DFT results

Compound; Symmetry; Method; Formation energy [eV atom⁻¹]; expt.
Ca₄FeO₅; C2/m; r2SCAN+U+rVV10; -2.91; -
Li2O; Fm-3m; r²SCAN; -1.98; formation enthalpy -142.6 kcal/mol (anti-fluorite, 298 K)
Lu₃TlC; Pm3̄m; r²SCAN; -0.65; -
Se; I41/acd; GGA-PBE; 0.04; Se (amorphous, vitreous): formation enthalpy 5 kJ/mol, or 0.052 eV/atom (298 K)
Cd₂MnWO₆; R3; r2SCAN+U; -1.85; -
NbAl₄; Cmcm; r²SCAN; -0.28; -
Cs2CoMn2Se4; C222; GGA-PBE; -0.71; -
MnPt₆Cu; Fm3̄m; r²SCAN; -0.31; -
Sm₂Ru₂O₇; Fd3̄m; r²SCAN; -2.41; -
Cs₄IBr₃; Im3̄m; rev-vdW-DF2; -1.79; -
MnSe2O5; Pbcn; r2SCAN+U; -1.24; -
Fe3VO6; Pna21; r2SCAN+U; -1.88; -
scandium tantalate; I4₁/a; GGA-PBE; -3.11; -
stannite-type Cu₂FeGeS₄; -; r²SCAN; -0.47; -
Ba2YRuO6; Fm-3m; r²SCAN; -2.75; -
RbNa2SbS4; I-42m; GGA-PBE; -0.84; -